First-principles data

amorphous SiO2 with 4.1 OH per nm², reaction O-[C3H9Si]* + Ru(acac)2(CO)2 → O-Ru(acac)(CO)2* + [C3H9Si]acac (Ru(acac)2(CO)2 = bis(acetylacetonato)dicarbonylruthenium) at a full inhibitor layer of (dimethylamino)trimethylsilane (bound by SiMe3(NMe2) + H* → SiC3H9* + C2H7N; 2.8 per nm²), less one molecule per cell,, 1.45 nm² cell, gas at 10 Pa by transition-state theory on ωB97M-V//r2SCAN+rVV10 (remark: not checked against measurements; a higher saddle may lie on the way; crowded by its periodic images; one patch of a glass that a learned potential made; the slab has a lower form; with estimated vibrations) -> log10 of the net rate per site in s⁻¹ at 150 °C, for this reaction in the absence of competing ones -27.6
amorphous HfO2 with 6.7 OH per nm², reaction O-H* + ZrCp(NMe2)3 → O-Zr(C5H5)(NMe2)2* + HNMe2 (ZrCp(NMe2)3 = (cyclopentadienyl)tris(dimethylamido)zirconium) at a full inhibitor layer of (dimethylamino)trimethylsilane (bound by SiMe3(NMe2) + H* → SiC3H9* + C2H7N; 2.5 per nm²), less one molecule per cell,, 1.19 nm² cell, gas at 10 Pa by transition-state theory on optB88-vdW//r2SCAN+rVV10 (remark: not checked against measurements; a higher saddle may lie on the way; an unconfirmed saddle; one patch of a glass that a learned potential made; the separated products may be too high; with estimated vibrations) -> log10 of the net rate per site in s⁻¹ at 150 °C, for this reaction in the absence of competing ones 0.0, log10 of the net rate per site in s⁻¹ at 250 °C, for this reaction in the absence of competing ones -0.3, log10 of the net rate per site in s⁻¹ at 350 °C, for this reaction in the absence of competing ones -1.2